Simulation summary

Ag1 Au1 Ni2 in Pmm2, -2% uniaxial strain along [100]
functional: EAM (force field)
energy relative to the unstrained cell: 2.192 meV/atom
uniaxial stress, positive in tension: -2.527 GPa

B2 RuAl in Pm-3m, -0.5% biaxial strain in the (111) plane
functional: PET-MAD-S 1.6 (machine-learned potential)
energy relative to the unstrained cell: 0.863 meV/atom
mean in-plane stress, positive in tension: -2.087 GPa

Al1 Ga1 In2 O6 in R3, +2.4% biaxial strain in the (0001) plane
functional: SevenNet-l3i5 (machine-learned potential)
energy relative to the unstrained cell: 14.88 meV/atom
mean in-plane stress, positive in tension: 8.615 GPa

Ga2 Ge2 Te5 in R3m, -0.75% biaxial strain in the (0001) plane
functional: rev-vdW-DF2
energy relative to the unstrained cell: 0.951 meV/atom
mean in-plane stress, positive in tension: -0.645 GPa

beta-Si<sub>3</sub>N<sub>4</sub> in P6<sub>3</sub>/m, +0.8% uniaxial strain along [0001]
functional: PBE
energy relative to the unstrained cell: 0.978 meV/atom
uniaxial stress, positive in tension: 3.801 GPa

As1 Nb4 P3 in C2, +1.6% biaxial strain in the (001) plane
functional: PBEsol
energy relative to the unstrained cell: 10.63 meV/atom
mean in-plane stress, positive in tension: 6.629 GPa

O4 Ti1 W1 in Cmmm, +1.5% shear strain between [010] and [100]
functional: PET-OMat-S (machine-learned potential)
remark: doubtful: it relaxed to a cell whose proportions differ from the given one's by over 8%
energy relative to the unstrained cell: 0.313 meV/atom
shear stress: 0.590 GPa

Pb1 S3 Si1 in R3c, +2% uniaxial strain along [0001], other dimensions held
functional: PET-OMat-S (machine-learned potential)
energy relative to the unstrained cell: 1.128 meV/atom
uniaxial stress, positive in tension: 0.596 GPa

Cd1 O2 Zn1 in Cm, -4.5% biaxial strain in the (001) plane, other dimensions held
functional: r2SCAN
remark: doubtful
energy relative to the unstrained cell: 50.81 meV/atom

Li2 Mo1 O6 Zr1 in R3, +4.5% shear strain between [11-20] and [0001]
functional: PBE
energy relative to the unstrained cell: 3.604 meV/atom
shear stress: 2.376 GPa

Al1 Au1 Mn2 in Pmmm, -0.75% biaxial strain in the (001) plane
functional: PET-OMat-S (machine-learned potential)
energy relative to the unstrained cell: 0.936 meV/atom
mean in-plane stress, positive in tension: -1.355 GPa

Mg2 O1 S1 in P4/mmm, +1% biaxial strain in the (001) plane
functional: PBEsol
energy relative to the unstrained cell: 1.687 meV/atom
mean in-plane stress, positive in tension: 2.044 GPa